First-principles data

Calculations on the Rh-Au-Bi compound RhAuBi4 (C2/c, no. 15) with r2SCAN+rVV10 yield a density of states at the Fermi level of 0.40 per eV per atom.
With r²SCAN, we obtain for the La-Au-Sn compound LaAuSn (P6_3mc, no. 186) (remark: metallic, and in good metals electrons carry most of the heat) a B/G ratio of 2.02, a speed of sound (longitudinal) of 3.58 km/s, a shear wave velocity of 1.95 km/s, an average speed of sound of 2.18 km/s, a Debye temperature of 218 K and a κ_L,min of 0.47 W/(m·K).
With r2SCAN+rVV10, we obtain for the tantalum platinum sulfide Ta2PtS7 (C2/m, no. 12) an atomic volume of 19.7 Å^3/atom.
With r²SCAN, we obtain for the Y-Ti-Ir compound Y2TiIr2 (C2/c, no. 15) a N_4d(E_F) of Y in states/(eV·Y atom) of 0.78, a N_3d(E_F) of Ti in states/(eV·Ti atom) of 1.59 and a N_5d(E_F) of Ir in states/(eV·Ir atom) of 0.25.
Calculations on the Zr-Fe-Rh compound Zr8FeRh3 (C222, no. 21) with r²SCAN yield a density of states at the Fermi level of 1.17 per eV per atom.
Calculations on the In-Ga-Sn compound In6Ga5Sn (C2/m, no. 12) with r²SCAN yield an unscreened Drude plasma energy of 7.49 eV, a lowest principal unscreened plasma frequency of 6.95 eV, a ħω of the lowest plasmon of 12.17 eV, a −ε_1/ε_2 at 633 nm of 1.4, a solar absorptance of an opaque sample of 15 % and a VLT (10 nm film) of 12 %.
With r2SCAN+rVV10, we obtain for the zirconium telluride Zr2Te3 (R-3, no. 148) an elastic stiffness C11 of 97.9 GPa, an elastic stiffness C12 of 30.3 GPa, an elastic stiffness C13 of 41.4 GPa, an elastic stiffness C33 of 98.3 GPa, an elastic stiffness C44 of 51.8 GPa and an elastic stiffness C14 of 1.3 GPa.
With r²SCAN, we obtain for the iridium indium boride Ir2InB (Imm2, no. 44) an elastic stiffness C44 of 47.4 GPa, an elastic stiffness C55 of 80.1 GPa and an elastic stiffness C66 of 64.5 GPa.
With r²SCAN, we obtain for the magnesium ruthenium antimonide MgRuSb (Pnma, no. 62) a magnitude of the Ru quadrupole coupling constant of 33.5 MHz, a highest ν_NQR(Ru) of 9.38 MHz, a zz component of the Sb electric-field-gradient tensor in its principal axis system of 16.0 ×10²¹ V/m², an EFG asymmetry parameter η at the Sb site of 0.40, a magnitude of the Sb quadrupole coupling constant of 211 MHz and a highest ν_NQR(Sb) of 61.4 MHz.
Calculations on Ta2CoSi2 (C2/m) with r²SCAN yield a total DOS at the Fermi energy calculated with SOC of 0.28 per eV per atom and a cohesive energy with SOC of 6.39 eV atom⁻¹.
With r²SCAN, we obtain for the Ce-Zn compound CeZn3 (Cmcm, no. 63) a first-neighbor distance r(Zn–Zn) of 2.49 angstrom and a nearest-neighbour Ce–Zn distance of 3.06 angstrom.
Calculations on the niobium nickel boride Nb2Ni3B2 (Cmmm, no. 65) with r²SCAN yield an elastic stiffness C11 of 372 GPa, an elastic stiffness C12 of 163 GPa, an elastic stiffness C13 of 203 GPa, an elastic stiffness C22 of 401 GPa, an elastic stiffness C23 of 176 GPa and an elastic stiffness C33 of 343 GPa.